{"compound": "quaternary Heusler VFeCoAl", "space_group": "F-43m", "method": "r²SCAN", "largest atomic moment [μB]": 1.51, "magnetisation [T]": 0.00, "size of the spin polarisation at Fermi level [%]": 0.00}